Simulation summary

## C2H12F6N2O6P2U2 (P-1)
r2SCAN+rVV10 results
mean Bader charge (F): -0.76 e